Simulation summary

crystal & space group & system & theory & remark & result \\
\hline
rutile titanium dioxide & P4_2/mnm, No. 136 & nickel incorporated on the titanium sublattice (Ni(Ti)), net spin 1 μB at charge +1 and 0 μB at charge 0 & HSE06 & one charge is never the lowest (negative U); the spin is unsure; the same atoms are lower as another defect; depends on the cell's size; such energies were too low in their lab check & vertical emission energy if radiative (electron capture at charge +1) 1.96 eV \\
an extra V atom in amorphous Ti47N33O20 & - & relaxed from the largest voids, mean over sites & r2SCAN & a learned potential made the glass & Bader charge of V (at the easiest hop's saddle) 1.30 e; Bader volume of V (at the easiest hop's saddle) 10.9 Å³; magnetic moment of V (at the easiest hop's saddle) 1.70 μB; distance from V to its nearest atom (at the easiest hop's saddle) 1.96 Å \\
tungsten & Im-3m, No. 229 & [01-1]-oriented step edge, as found on vicinal surfaces inclined toward (111), on the (211) face, unreconstructed, one layer high, from the vicinal (855) surface with terraces 11.8 Å wide, mean over the W atoms with 8 neighbours within 3.28 Å & PBEsol & - & outward displacement from the bulk site (normal to the vicinal surface) -0.17 Å; mean change in its bond lengths from the bulk -2.9 %; centre of its occupied d states (relative to the Fermi level) -2.25 eV \\
α-cristobalite SiO2(101) with 4.9 single silanols per nm² & - & reaction O-H* + SiI4 → O-SiI3* + HI (first ligand exchange), 1.63 nm² cell & transition-state theory on RPBE//r²SCAN+rVV10 & r2SCAN+rVV10 missed its lab check on barriers & log10 of the rate of crossing the barrier in s⁻¹ (from the gas at 1 Torr, per free site, 100 °C) -22.6; log10 of the rate of crossing the barrier in s⁻¹ (from the gas at 1 Torr, per free site, 200 °C) -18.0; log10 of the rate of crossing the barrier in s⁻¹ (from the gas at 1 Torr, per free site, 300 °C) -15.0; log10 of the rate of crossing the barrier in s⁻¹ (from the gas at 1 Torr, per free site, 400 °C) -12.8 \\
4H-silicon carbide & P6_3mc, No. 186 & fluorine–silicon defect pair (F(i)–Si(C)), 4H polytype, charge 0, spin 1/2, on the hexagonal site of C, about Cs symmetry, nucleus: Si with 3 C at 1.84 to 1.91 Å, 1 F at 2.07 Å and 1 Si at 2.22 Å, 2.22 Å from the atom with the most spin & r²SCAN on HSE06 geometries & this charge is never the stable one; the isotropic part lacks core polarization & isotropic ²⁹Si hyperfine coupling a -48.2 MHz; axial ²⁹Si hyperfine coupling b (A∥ = a + 2b) -13.5 MHz \\
Si2H6 adsorbate on a C54-type TiSi2(111) slab with Si termination and 1.7 preadsorbed C6H6 per nm² & - & 1.82 nm² cell & RPBE//rev-vdW-DF2 & the same calculation in rev-vdW-DF2 missed its lab check on clean surfaces; an adsorbed state may be short-lived; it may split as it lands & adsorption energy (negative if bound) 0.15 eV \\
a bilayer of GaSe-type In2SeTe (Se-In-In-Te from the bottom) on GaSe-type In2SeTe (Te-In-In-Se from the bottom) midway between AbbA BaaB and AbbA CbbC stacking & - & sites lettered from the bottom, anions in capitals & LDA & not checked against measurements & energy relative to AbbA BaaB stacking 18.83 meV per unit cell; interlayer spacing between the facing atomic planes 2.957 Å \\
Ta(110) clean surface & - & reaction Et* → CH2=CH2* + H* (ligand's decomposition on a metal; following C2H6 → Et* + H), 1.23 nm² cell & RPBE//r²SCAN+rVV10 & - & activation barrier 0.32 eV; reverse barrier 0.74 eV \\
Si-N cleavage reaction in the SiN_x wet etch by aqueous HF (model cluster Si(NH2)2(OH)-NHSiH3) & - & no further explicit waters, etchant at 1 mol/L, associative path & LC-ωPBE-D3(BJ)/SMD//B3LYP-D4 & this method missed its lab check & Gibbs energy of the product complex relative to the separated reactants (25 °C) -62.3 kJ/mol \\
elementary step Al(CH3CH(CH2)CH3)3* + NiCl2* → Al(CH3CH(CH2)CH3)3Cl* + NiCl* over Ni2Al3(10-11) with Al termination & - & - & r²SCAN+rVV10//rev-vdW-DF2 & the same calculation in rev-vdW-DF2 missed its lab check; the barrier may be far too high, as the path may not begin at the reactant's lowest pose; only an estimate, as no saddle converged & activation barrier from the separately adsorbed reactants 0.66 eV \\
adatom of molybdenum on the C11b MoSi2(110) surface with a top layer of both molybdenum and silicon & - & ideal cut & r²SCAN + transition-state theory with r²SCAN vibrations & this method missed its lab check on pure metals' adatoms; its lowest form is Mo on Si's site plus Si adatom; uses lower magnetic states in which it wasn't relaxed; this ideal face wouldn't be stable in equilibrium & log10 of the defect's own diffusion coefficient in cm²/s at 300 °C (across [-110]) -17.7 \\
diamond (Fd-3m) with B on 3.12% of the C sites (5.5×10²¹ cm⁻³) & - & periodic array of neutral dopants, at the undoped r2SCAN lattice, no spin-orbit coupling & HSE06 on r²SCAN geometries & not checked against measurements & Fermi level below the valence band edge (undoped host with as many holes in rigid bands) 0.831 eV; density of states at the Fermi level (undoped host with as many holes in rigid bands) 1.1e+22 per eV per cm³ \\
N2H4 adsorbed on Rh(211) precovered with 1.7 (Cp) per nm² & - & 1.78 nm² cell & r²SCAN+rVV10//rev-vdW-DF2 & the same calculation in rev-vdW-DF2 missed its lab check on clean surfaces; the search may have missed a lower arrangement of the layer; the slab's lower magnetic state isn't used; the clean surface's cell may differ in width & change in adsorption energy from the clean surface (positive if weaker) 0.32 eV \\
H interstitial (H_i) near the interface, o-HfO2(100) on a-SiO2 & - & 3.5 Å into the orthorhombic HfO2 from interface 1, bonded to 1 O at charge +1, bonded to 3 Hf at charge -1 & HSE06 & one site in one model; the H stays a proton, with its electrons on the stack's own atoms; this method missed its lab check & isotropic Hf-177 hyperfine coupling of the atom with the most spin (charge state 0) 0.8 MHz \\
wurtzite Al0.67Sc0.33N(0001) film sandwiched between two Pt(111) electrodes under short-circuit boundary conditions & - & 8 cation planes thick, ordered alloy with zigzag chains of the rarer cation, fcc Pt strained to fit the film, abrupt single-domain model, with Hf in place of all the outermost cations at its top interface, polarized away from the top interface & HSE06 band edges on the r²SCAN+rVV10 line-up & this method missed its lab check & electron barrier (interface that the polarization points away from) 2.87 eV; electron barrier (interface that the polarization points toward) 2.27 eV; hole barrier (interface that the polarization points away from) 1.04 eV; hole barrier (interface that the polarization points toward) 1.64 eV \\
reaction Ru(C6H6)(tmm)* → Ru(CH2C(CH)CH2)(C6H6)* + H* on Ru(0001) precovered with 7.5 NH per nm² & - & 1.59 nm² cell, tmm: trimethylenemethane & rev-vdW-DF2 & this method missed its lab check on clean surfaces' barriers; the layer has a lower arrangement that the search missed & activation barrier from the adsorbed reactant 0.74 eV; energy of the transition state less that on the clean surface, both relative to the gas 0.97 eV \\
amorphous In-Ga oxide (In:Ga = 1:5) & - & O atom (bonded to 3 Ga; 3.05 Å from the defect) at an O vacancy holding one H (charge -1; as H on metal; the missing O was bonded to 1 In and 2 Ga; nearest metals Ga at 1.7 Å, In at 1.9 Å, Ga at 2.1 Å, Ga at 3.1 Å and Ga at 3.6 Å) & r2SCAN & not checked against measurements; a learned potential made the glass; metals trap two of the electrons, and in HSE06 such forms are almost never as stable as charge +1; without the cell's charged background, about 0.2 eV higher per unit of positive charge; with the core hole its sign may differ & initial-state O 1s binding-energy shift (relative to its element's mean in the defect-free film) 0.12 eV; initial-state O 1s binding-energy shift (relative to the same atom without the defect) 0.07 eV \\
amorphous indium gallium oxide with an atomic In:Ga ratio of 3:1 & - & O atom (bonded to 3 In and 1 Ga at 2.04 to 2.29 Å), defect-free, quenched sample 7 & LAK on r²SCAN geometries & such values missed their lab check; a learned potential made the glass & quadrupole coupling C_Q of ¹⁷O 3.43 MHz \\
tin on the zinc site near the interface of a-Al2O3 on a-InGaZn4O7 & - & 1.4 Å into the amorphous InGaZn4O7 from interface 2, at a site bonded to 4 O & HSE06 & one site in one model; the glass itself may hold the carrier; includes a wider rearrangement of the stack; not converged with the cell's size; this method missed its lab check; includes rebonding & mass-weighted displacement ΔQ between the charge states (+2/0) 32.4 amu^½ Å \\
amorphous indium zinc oxide with an atomic In:Zn ratio of 1:5 & - & Zn atom (bonded to 5 O; 3.59 Å from the defect) at an O vacancy holding one H (charge -1; as H on metal; the missing O was bonded to 1 In and 3 Zn; nearest metals Zn at 1.8 Å, Zn at 2.0 Å, Zn at 2.2 Å, In at 2.7 Å and Zn at 3.0 Å) & HSE06 on r²SCAN geometries & such values missed their lab check; a learned potential made the glass; it may ionize in a larger cell; metals trap two of the electrons, and in HSE06 such forms are almost never as stable as charge +1; includes a lasting rearrangement of the glass & quadrupole coupling C_Q of ⁶⁷Zn -21.2 MHz \\
near-interface Si dangling bond backed by three O, SiO2 on Si(001) & - & 3.1 Å into the amorphous SiO2 from interface 1, total charge 0, reaction: Si• + NH3 → Si-NH2 + H & HSE06 & one path at one site in one model; the bonds that change differ from those named; the products have a lower arrangement; not checked against measurements & reverse barrier 0.34 eV \\
CuBiP2S6 monolayer isostructural with monolayer CuInP2S6 & - & relaxed from a polar start, dipole pointing up & r²SCAN+rVV10 & not checked against measurements & shortest Bi-S distance (Bi with 6 neighbors) 2.77 Å; longest Bi-S distance (Bi with 6 neighbors) 2.91 Å; Cu-S distance (Cu with 3 neighbors) 2.23 Å \\
hydroxylated monoclinic HfO2(001), with 7.6 bridging OH per nm², then modified (OH replaced by F: 0.9 per nm²) & - & recoil ejection of Hf from the surface, kick along the outward normal to the Hf atom, which has 5 Hf-O and 1 Hf-F bonds to the surface and lies 1.75 Å below the highest atom, 1.06 nm² cell at 0 K & r2SCAN & - & mean length of its Hf-O bonds to the surface (before the kick) 2.07 Å; length of its Hf-F bond to the surface (before the kick) 2.10 Å; Bader charge of the kicked Hf (before the kick) 2.60 e; mean Bader charge of the F bonded to it (before the kick) -0.75 e; mean Bader charge of the O bonded to it (before the kick) -1.31 e \\
p(2×2) asymmetric-dimer reconstruction of clean Ge(100) & - & Cl atom (bonded to Ge of the surface) of reacted Si2Cl6 (split into Cl5Si2 (on Ge) and Cl (on Ge)), coverage 0.78 per nm² & r²SCAN+rVV10 & other products may be lower & bond length Cl-Ge (to the surface) 2.20 Å; height above the adsorbate-free surface's top heavy atom 1.5 Å \\